Simulation summary

According to RPBE-D3//r2SCAN+rVV10, (2,4-dimethylpentadienyl)(ethylcyclopentadienyl)ruthenium adsorbed on amorphous HfO2 with 6.7 OH per nm² (molecular adsorption, coverage 0.84 nm⁻²) (remark: not checked against measurements; one small patch, and a learned potential made the glass) has an adsorption energy E_ads (negative = exothermic) of -1.39 eV.
According to rev-vdW-DF2//r2SCAN+rVV10, OH adsorbed on hydroxylated α-Al2O3(0001), with 15.3 bridging OH per nm² (molecular adsorption, coverage 0.73 nm⁻²) (remark: not checked against measurements; at best metastable, as a reacted form is lower in r2SCAN+rVV10) has an adsorption energy E_ads (negative = exothermic) of -0.66 eV.
According to HSE06-D3//r2SCAN+rVV10, HNMe2 adsorbed on α-cristobalite SiO2(101) with 4.9 Si-CH3 per nm² (coverage 0.61 per nm², intact) (remark: not checked against measurements) has an adsorption energy E_ads (negative = exothermic) of -0.38 eV.
According to r2SCAN+rVV10, SiMe2(NMe2)2 adsorbed on bare TiN(100) (molecular adsorption, coverage 0.86 nm⁻²) (remark: this method missed its lab check) has an adsorption energy E_ads (negative = exothermic) of -1.43 eV.
At the ωB97M-V//r2SCAN+rVV10 level, SiHMe3 adsorbed on fluorinated monoclinic ZrO2(-111), with 18.0 F per nm² (molecular adsorption, coverage 0.75 nm⁻²) (remark: not checked against measurements; the surface is metastable, as it has a lower form; a bond of the surface opens) shows an adsorption energy E_ads (negative = exothermic) of -0.83 eV.
According to ωB97M-V//r2SCAN+rVV10, Mo(CO)6 adsorbed on β-Si3N4(0001) with 6.0 NH2 and 6.0 NH per nm² (coverage 0.67 per nm², intact) (remark: not checked against measurements) has an adsorption energy E_ads (negative = exothermic) of -0.44 eV.
At the RPBE//rev-vdW-DF2 level, N2 on F-precovered Ru(0001) (11.8 F/nm²) (supercell area of 1.02 nm²) (remark: the same calculation in rev-vdW-DF2 missed its lab check on clean surfaces) shows an E_ads (negative if bound) of 0.18 eV and an adsorption energy relative to that on the clean surface (positive = destabilized) of 0.48 eV.
At the r2SCAN+rVV10 level, Si2H6 bound to hydroxylated bixbyite-phase Y2O3(111), areal density of bridging OH 3.1/nm² (molecular adsorption, coverage 0.52 nm⁻²) (remark: not checked against measurements) shows an adsorption energy E_ads (negative = exothermic) of -1.19 eV.
At the RPBE//rev-vdW-DF2 level, SiH2(CH3)2 on the (110) surface of molybdenum (remark: the same calculation in rev-vdW-DF2 missed its lab check; some starts fell apart, so it may be short-lived) shows an E_ads (negative if bound) of -1.16 eV and a formation energy E_f with respect to gaseous CH4, SiH4 and H2 of -0.51 eV.
At the r2SCAN+rVV10 level, H2O adsorbed on Si(111), with one Cl on each top Si atom (coverage 0.87 per nm², intact) (remark: not checked against measurements) shows an adsorption energy E_ads (negative = exothermic) of -0.14 eV.
At the RPBE-D3//r2SCAN+rVV10 level, HNMe2 adsorbed on hydroxylated bixbyite In2O3(111), with 3.4 bridging OH per nm² (molecular adsorption, coverage 0.56 nm⁻²) (remark: not checked against measurements) shows an adsorption energy E_ads (negative = exothermic) of -1.11 eV.
According to r2SCAN+rVV10, SiMe3F adsorbed on bare cubic TaN(100), distorted (molecular adsorption, coverage 0.65 nm⁻²) (remark: this method missed its lab check; the thin slab distorts; the surface is metastable, as it has a lower form; at best metastable, as a reacted form is lower in r2SCAN+rVV10) has an adsorption energy E_ads (negative = exothermic) of -0.93 eV.
At the rev-vdW-DF2//r2SCAN+rVV10 level, WF6 adsorbed on OH-terminated 4H-SiC(0001), with one OH on each top Si atom (molecular adsorption, coverage 1.02 nm⁻²) (remark: not checked against measurements; an idealized termination) shows an adsorption energy E_ads (negative = exothermic) of -0.21 eV.
At the r2SCAN+rVV10 level, trisilylamine adsorbed on bare amorphous InGaZnO4 (molecular adsorption, coverage 0.86 nm⁻²) (remark: not checked against measurements; one small patch, and a learned potential made the glass; at best metastable, as a reacted form is lower in r2SCAN+rVV10) shows an adsorption energy E_ads (negative = exothermic) of -1.90 eV.
At the optB88-vdW//rev-vdW-DF2 level, Al(C2H5)3(ads) on (Al,Sc)-terminated Al3Sc(111) with Cl preadsorbed at 6.9 nm⁻² (supercell area of 1.16 nm²) (remark: the same calculation in rev-vdW-DF2 missed its lab check on clean surfaces) shows an E_ads (negative if bound) of -0.99 eV.
According to r2SCAN+rVV10//rev-vdW-DF2, CO2 on O-precovered Ir(111) (5.8 O/nm²) (supercell area of 1.03 nm²) (remark: the same calculation in rev-vdW-DF2 missed its lab check on clean surfaces) has an E_ads (negative if bound) of -0.37 eV and an adsorption energy relative to that on the clean surface (positive = destabilized) of -0.11 eV.
At the HSE06-D3//r2SCAN+rVV10 level, CF2 adsorbed on hydroxylated hexagonal La2O3(0001), with 10.0 OH per nm² (coverage 0.83 per nm², intact) (remark: not checked against measurements; one of several forms of this termination; the surface is metastable, as it has a lower form; at best metastable, as a reacted form is lower in r2SCAN+rVV10; a bond of the surface opens) shows an adsorption energy E_ads (negative = exothermic) of -1.78 eV.
At the optB88-vdW//rev-vdW-DF2 level, HN(CH3)2 on Si-terminated tetragonal MoSi2(112) with 14.5 preadsorbed Si atoms/nm² (supercell area of 1.24 nm²) (remark: the same calculation in rev-vdW-DF2 missed its lab check on clean surfaces; the surface itself rearranges; the layer rearranges into a higher form than its reference, and a lower one may exist; the layer is metastable) shows an E_ads (negative if bound) of -1.47 eV and an adsorption energy relative to that on the clean surface (positive = destabilized) of -0.04 eV.
At the rev-vdW-DF2 level, TiBr4 adsorbed on the Si-terminated (111) face of C54-type TiSi2 after preadsorption of 10.3 Cl atoms per nm² (supercell area of 1.36 nm²) (remark: this method missed its lab check on clean surfaces; the surface itself rearranges; the layer rearranges into a lower form than its reference; it may split as it lands; the layer has a lower arrangement that the search missed; may include a further rebuilding of the surface) shows an E_ads (negative if bound) of -0.40 eV.
At the vdW-DF2 level, AlCl3 adsorbate on a clean NiSi(010) substrate, space group Pnma (No. 62, standard setting), b shortest (molecular adsorption, coverage 0.89 nm⁻²) (remark: not checked against measurements; the thin slab distorts; counts from the monomer, though the vapour can be largely dimers; the surface is metastable, as it has a lower form) shows an adsorption energy E_ads (negative = exothermic) of -1.19 eV.
At the RPBE-D3//r2SCAN+rVV10 level, O* on Ge(100)-(2×1) (1 SH + 1 H per dimer, all SH on the same side of the row) (adsorbate surface density 0.78 × 10¹⁸ m⁻²) (remark: not checked against measurements; a bond of the surface opens) shows an adsorption energy E_ads (negative = exothermic) of -5.16 eV and an adsorption energy E_ads, with ½ E(O2) as the adsorbate reference of -2.27 eV.
According to optB88-vdW//rev-vdW-DF2, SiClI3 adsorbed on Ru/Si-terminated CsCl-type RuSi(110) (remark: the same calculation in rev-vdW-DF2 missed its lab check; some starts fell apart, so it may be short-lived) has an E_ads (negative if bound) of -1.24 eV and a formation energy with HCl(g), SiH4(g), HI(g) and H2(g) as reference species of -4.07 eV.